Calculated properties

According to r²SCAN+rVV10, Pb₃₁GeSe₃₂ in No. 160 has a volume of 28.9 Å³/atom.
According to DFT (r2SCAN), Au8TaO4(AsO4)7 in C2 has a magnetic moment of 0.00 μB/atom.
According to r²SCAN+rVV10, alpha-zirconium nitride iodide has a volume of 24.3 Å³/atom.
According to hybrid DFT (HSE06), NaLuTi₂O₆ in No. 26 has a calculated band gap of 4.58 eV.